Simulation summary

Q: What does r2SCAN+rVV10 give for the reaction Y-O + NH3 → Y-NH2 + H-O of one molecule with one Y-O bond in non-crystalline Y2O3 (at one 2.44 Å bond picked as typical, with the attacked Y bonded to 6 O, and the leaving O to 4 Y at angles of 100°, 106° and 142° to the bond, with the molecule beside it, before it reacts) (remark: a learned potential made the glass; other bonds change too)?
A: The net atomic charge on the attacked Y (Bader) is 2.20 e, the atoms-in-molecules (AIM) net charge of the leaving oxygen is -1.47 e, the q_Bader(N of the molecule) is -1.50 e and the Bader charge of the transferred hydrogen is 0.45 e.

Q: What does rev-vdW-DF2//r2SCAN+rVV10 give for the reaction N(surface) + 1/2 O2(g) → O(surface) + 1/2 N2(g) on O-exchanged, initially bare NbN(100) (1.3 N nm⁻² replaced) (surface unit cell of 0.78 nm²) (remark: not checked against measurements; a rebuilt layer, which a real surface needn't reach)?
A: The average reaction energy from zero to this coverage is -1.46 eV.

Q: What does B3LYP-D4/C-PCM give for the first transition state in the aqueous cleavage of the Si-Sb bond of SiH2(OH)-SbH2 (a cluster model of antimony-doped silicon) by water (helped by NH3) (3 further explicit waters, etchant at 1 mol/L, associative path; at this point: Si-O forms and H transfer)?
A: The Si–Sb(leaving group) distance is 2.613 Å, the imaginary frequency magnitude is 834 1/cm, the r(Si–O, forming) is 2.055 Å and the bond angle between the attacking and departing groups is 86 degrees.

Q: What does RPBE on rescaled r2SCAN geometries give for Ar trapped at a vacancy of Al in AuAl2 [Fm-3m] (Ar next to 4 Au and 6 Al, including the vacancy's formation, Ar taken from Ar gas, removed Al referred to the pure element) (remark: not checked against measurements)?
A: The energy of solution ΔE_sol (ZPE not included) is 5.34 eV and the energy of dissolution (r2SCAN ZPVE included) is 5.37 eV.

Q: What does RPBE//r2SCAN+rVV10 give for the etch step (*Si)2(*SiH)Si(NH2) + HCl(g) → (*Si)2SiCl(NH2) + *SiH2 (HCl breaking the Si-Si dimer bond) on silicon (100) surface in the 2×1 reconstruction with one hydrogen atom at each end of every dimer (1.18 nm² supercell) (remark: r2SCAN+rVV10 missed its lab check on barriers; a higher saddle may lie on the way)?
A: The E(TS) − E(separated reactants) is 1.24 eV and the reverse barrier height is 1.48 eV.

Q: What does ωB97M-V//ωB97X-D3(BJ) give for the vapor-phase conversion of TaH3Br2 and SiH4 into TaH4Br and SiH3Br by exchange of ligands (remark: not checked against measurements)?
A: The molar reaction enthalpy Δ_rH at T = 298 K is 115.1 kJ mol⁻¹, the Gibbs free energy of the products relative to the reactants at 100 °C and 1 bar is 108.0 kJ mol⁻¹, the Gibbs free energy of the products relative to the reactants at 200 °C and 1 bar is 105.6 kJ mol⁻¹, the Gibbs free energy of the products relative to the reactants at 300 °C and 1 bar is 103.1 kJ mol⁻¹ and the Gibbs free energy of the products relative to the reactants at 400 °C and 1 bar is 100.4 kJ mol⁻¹.

Q: What does RPBE//rev-vdW-DF2 give for SiH2I2 adsorbate on RuSi(110) in the CsCl structure, terminated by both Ru and Si, carrying 14.4 preadsorbed Si per nm² (0.97 nm² surface supercell) (remark: the same calculation in rev-vdW-DF2 missed its lab check on clean surfaces; it may split as it lands; it binds differently on the clean surface)?
A: The change in adsorption energy relative to the clean surface (positive = weaker binding) is 1.02 eV.

Task: estimate the r2SCAN+rVV10 on r2SCAN geometries result for the recoil ejection of HfCl from the surface of m-HfO2(001), bare and reconstructed, then with O replaced by 2 Cl at 2.8 per nm² (outward-normal kick to the whole HfCl group, 3 Hf-O and 1 Hf-Cl bonds to the surface, Hf 2.27 Å below the highest atom, 1.06 nm² cell, 0 K) (remark: not checked against measurements).
Answer: frozen-fragment dissociation energy for loss of neutral HfCl 18.76 eV

Q: What does r2SCAN on HSE06 geometries give for a Mg-on-In substitution paired with a Ti-on-In substitution in bixbyite indium(III) oxide (charge +1, spin 1/2, on the In site with 6 O at a mean 2.18 Å and the In site with 6 O at a mean 2.19 Å, about C1 symmetry, nucleus: In with 5 O at 2.10 to 2.20 Å, 2.63 Å from the atom with the most spin) (remark: a lower, rearranged state exists; the isotropic part lacks core polarization)?
A: The A_iso(¹¹⁵In) is -123 MHz and the ¹¹⁵In anisotropic HF coupling A_aniso (A∥ = A_iso + 2A_aniso) is 0.87 MHz.

Task: estimate the rev-vdW-DF2 result for the reaction Hf(N(CH3)2)3Cp(NH)* + H* → Hf(N(CH3)2)2Cp(NH)* + HN(CH3)2* on Hf/N-terminated HfN(100) (remark: this method puts whole depositions too far uphill).
Answer: reaction energy relative to isolated adsorbed species, without coadsorbate interactions 0.09 eV

Q: What does optB88-vdW//rev-vdW-DF2 give for the reaction Ru(MeCp)2* + O* → Ru(MeCp)* + cyclo[C(CH3)(O)CHCHCHCH]* on Ru(0001) precovered with 7.5 O per nm² (1.59 nm² cell) (remark: the same calculation in rev-vdW-DF2 missed its lab check on clean surfaces' barriers; only an estimate, as no saddle converged; the clean surface's cell may differ in width; the clean surface's value is doubtful; it binds differently on the clean surface)?
A: The ΔE_TS relative to the clean surface (gas-phase reference for both) is 1.99 eV.

Q: What does RPBE on r2SCAN geometries give for vacancy-mediated Zr diffusion in cubic Ru-Ti compound RuTi [Pm-3m, cubic] (substitutional on the Ti site, paired with a Ti vacancy, chemical potentials limited by the elemental phases or spontaneous vacancy formation, competing compounds neglected) (remark: the same calculation in r2SCAN missed its lab check; an upper bound; diffusion in real samples may be far faster)?
A: The activation energy of diffusion with equilibrium vacancies, Ru-rich is 4.20 eV and the activation energy of diffusion with equilibrium vacancies, Ti-rich is 5.68 eV.

Q: What does r2SCAN with half a core hole give for an O atom (neighbours Ga at 1.86 Å (which has 4 O), Zn at 2.04 Å (4 O), Zn at 2.12 Å (4 O), In at 2.34 Å (6 O)) in low-density non-crystalline InGaZnO4 (mass density 4.75 g/cm³) (quenched sample no. 8, free of defects, convolved with a 1 eV broadening function, energies calibrated on the observed peak of ZnO) (remark: such values missed their lab check; a learned potential made the glass)?
A: The oxygen K-edge photoabsorption onset (defined by σ reaching 0.25 Mb) is 531.46 eV, the centroid energy of the O K-edge absorption spectrum between 528 and 548 eV is 538.90 eV, the energy of the 1st of 3 peaks in the oxygen K-edge X-ray absorption spectrum is 533.3 eV, the position of the 2nd of 3 oxygen K-edge absorption peaks is 537.1 eV and the energy of the 3rd of 3 peaks in the O K-edge XAS spectrum is 542.7 eV.

Q: What does optB88-vdW on rev-vdW-DF2 geometries give for an ordered monolayer of the alcohol C4H10O (R-OH → RO* + H*, R = butyl, H* on a surface anion) on bare wurtzite ZnO(10-10) (2.98 × 10¹⁴ molecules/cm², 1 per cell) (remark: not checked against measurements)?
A: The reaction energy per molecule relative to the uncoated surface and gas-phase molecules (negative = favorable) is -1.84 eV.

Task: estimate the RPBE//rev-vdW-DF2 result for the elementary step IrO3* + * → IrO2* + O* on Ir(100) (remark: no saddle, as the path falls straight to the products).
Answer: energy of the highest point on the proposed path relative to the adsorbed reactant 0.06 eV

Task: estimate the HSE06 on r2SCAN geometries result for an O atom (bonded to 1 In, 1 Ga and 2 Zn; 2.87 Å from the defect) at an O vacancy (charge +2; the missing O was bonded to 2 In and 1 Ga; nearest metals Ga at 2.4 Å, In at 2.4 Å, In at 2.4 Å, Zn at 3.0 Å and In at 3.6 Å) in amorphous In-Ga-Zn oxide (In:Ga:Zn = 1:2:1) (remark: such values missed their lab check; a learned potential made the glass).
Answer: C_Q(¹⁷O) 3.95 MHz

Q: What does RPBE on r2SCAN geometries give for an added Nb atom in a-Ni50Ta50 (relaxation started from the biggest holes in the network, averaged over sites) (remark: the same calculation in r2SCAN missed its lab check; a learned potential made the glass; other atoms move most in some hops; single hops understate the barrier to diffusion)?
A: The activation energy of the lowest-barrier elementary jump is 1.68 eV.

Task: estimate the HSE06-D3(BJ)//r2SCAN+rVV10 result for the reaction Y* + 3 F* + 2 CO(g) → Y vacancy + YF3(CO)2(g) at a top Y atom (originally bonded to 8 F) on (010) YF3 (surface unit cell of 1.66 nm²) (remark: not checked against measurements).
Answer: overall reaction energy per removed atom 5.01 eV

Q: What does HSE06 hybrid DFT give for Al on Si's site next to Al on Si's site in 4H-SiC [P63mc] (4H polytype, charge -1, spin 1/2, on the hexagonal site of Si and the hexagonal site of Si, about Cs symmetry, nucleus: Si with 4 C at 1.87 to 1.90 Å, 4.77 Å from the atom with the most spin, mean of 2 alike) (remark: rough, as it's sensitive to the k-mesh; the isotropic part lacks core polarization)?
A: The A_iso(²⁹Si) is 16.2 MHz and the anisotropic part b of the silicon-29 hyperfine interaction (where A∥ = a + 2b) is -3.08 MHz.

Task: estimate the rev-vdW-DF2 result for the band of the antisymmetric Hf-N stretch of N bonded to two C and Hf (mixed with the rock of CH3 bonded to N; symmetric N-C stretch of CH3 bonded to N; one mode per cell) at the reacting site after the step O-H* + Hf(NMe2)4 → O-Hf(NMe2)3* + HNMe2 on OH/H-terminated Ge(100)-(2×1) (one of each per dimer, all OH on the same side of the dimer row) (1.3 nm² supercell) (remark: the product may have lower forms).
Answer: mean bond distance of the stretching bonds 2.030 Å

Q: What does r2SCAN+rVV10 give for a Si dangling bond (backed by three O) near the interface of SiO2 on Si0.5Ge0.5(001) strained to Si (3.6 Å into the amorphous SiO2 from interface 2, total charge 0, reaction: Si• + H2S → Si-SH + H) (remark: one path at one site in one model; an end point may not be fully relaxed; not checked against measurements)?
A: The energy of the reaction-path starting point relative to the neutral dangling bond and H2S at infinite separation is -0.44 eV, the apparent activation energy relative to the separated neutral dangling bond and gas-phase H2S is -0.29 eV and the energy of the final state with respect to the neutral dangling bond plus free H2S is -0.33 eV.

Task: estimate the PBEsol on r2SCAN geometries result for an extra In atom in amorphous Zr2Al2O7 (mean over cells' lowest sites) (remark: not checked against measurements; a learned potential made the glass).
Answer: (+/3+) transition level above the valence band 2.06 eV

Q: What does r2SCAN on HSE06 geometries give for B on N's site next to Mg on B's site in h-BN [P63/mmc] (at the measured lattice, charge +2, spin 1/2, about Cs symmetry, nucleus: N with 3 B at 1.45 to 1.49 Å, 3.11 Å from the atom with the most spin, mean of 2 alike)?
A: The e²Qq/h (¹⁴N) is 0.97 MHz and the integrated spin magnetization in the atom's Voronoi volume is 0.024 electrons.

Q: What does binary-encounter-Bethe (BEB) theory on Hartree-Fock orbitals with an ωB97M-V threshold give for gaseous MgBr(NH2) (name: amidobromomagnesium) (remark: this method missed its lab check)?
A: The peak total electron-impact ionisation cross-section is 9.57 Å².

Task: estimate the RPBE result for Cl diffusion along the coincidence interface of Cu(111) with Al-terminated wurtzite AlN(0001) (13:9 coincidence cell, rotation angle 13.9°, AlN strained by -2.2% and -2.2%) (remark: the same calculation in r2SCAN missed its lab check; an idealized interface).
Answer: E_m of the Cl interstitial/interstitialcy along [-101] 0.61 eV and E_m of the Cl interstitial/interstitialcy along [1-21] 0.61 eV

Task: estimate the r2SCAN ΔSCF on r2SCAN+rVV10 geometries result for a C atom (in CO; bonded to O, and to Si of the surface) of reacted Mo(CO)6 (split into C5MoO5 (on Ge and Si) and CO (on Si)) on pristine Si0.5Ge0.5(100) with buckled dimers in a p(2×2) arrangement (coverage = 0.82/nm2) (remark: not checked against measurements; one random arrangement of the alloy; other products may be lower).
Answer: initial-state part of the C 1s shift (relative to C bonded to O and Mo in gaseous hexacarbonylmolybdenum) 1.07 eV

Q: What does DFT (PBEsol) give for rock salt Zn0.67Mg0.33O with Ga on 4.17% of the cation sites and compensating vacancies on 2.08% of the cation sites (stress-free, one quasi-random Zn29Mg16Ga2O48 cell) (remark: not checked against measurements)?
A: The a lattice parameter is 4.244 Å.

Task: estimate the r2SCAN on HSE06 geometries result for a Li-on-Ga substitution in beta-gallium(III) oxide (charge -1, spin 1/2, on the Ga site with 4 O at a mean 1.84 Å, about Cs symmetry, nucleus: Ga with 4 O at 1.78 to 1.88 Å, 3.48 Å from the atom with the most spin, mean of 2 alike) (remark: the isotropic part lacks core polarization; in a test radical the isotropic part was over 25% off the all-electron value).
Answer: isotropic hf interaction constant a of ⁶⁹Ga -9.35 MHz and b(⁶⁹Ga) (axial hf term, A∥ = a + 2b) 0.34 MHz

Task: estimate the transition-state theory on HSE06-D3(BJ)//r2SCAN+rVV10 result for the reaction H2S → SH* + H* (dissociative adsorption) on clean (110) surface of InAs (surface cell area 1.57 nm²) (remark: r2SCAN+rVV10 missed its lab check on barriers).
Answer: lg(k/s⁻¹), adsorbed state → TS, at 400 °C 5.2

Task: estimate the r2SCAN-D4//rev-vdW-DF2 result for solid Dy(C5Me5)2(allyl) (4 formula units per primitive cell of the I-4 molecular crystal) (remark: the same calculation in rev-vdW-DF2 missed its lab check on differences between like compounds).
Answer: ΔE_sub (static, no vibrations) 114.0 kJ mol⁻¹, heat of sublimation at 298 K (approximated as static energy − 2RT) 109.1 kJ mol⁻¹ and D4 contribution to ΔE_sub (static) 76.3 kJ mol⁻¹

Task: estimate the optB88-vdW//rev-vdW-DF2 result for the reaction Mo(PhEt)2* + O* → Mo(cyclo[C(CHCH3)CHCHCHCHCH])(PhEt)* + OH* on Mo(321) precovered with 7.8 O per nm² (1.67 nm² cell, PhEt: ethylbenzene) (remark: the same calculation in rev-vdW-DF2 missed its lab check on clean surfaces' barriers; a pose with a barely broken bond is lower; an adsorbate's ring lies on the surface, and has nearly left its metal; an adsorbed state may be short-lived; the layer rearranges into a higher form than its reference, and a lower one may exist; the barrier may be far too high, as the path may not begin at the reactant's lowest pose; only an estimate, as no saddle converged).
Answer: activation barrier with respect to the separately adsorbed reactants 1.83 eV

Task: estimate the rev-vdW-DF2 with HSE06 band edges result for interstitial Cr in InAl3P4 [P-43m] (an ordered alloy, with the pure elements as reservoirs) (remark: a lower state may be missing; not checked against measurements).
Answer: energy of defect formation with the Fermi level at the gap centre 1.86 eV and q minimizing the formation energy E_f(q) at E_F = E_g/2 above the VBM 1 e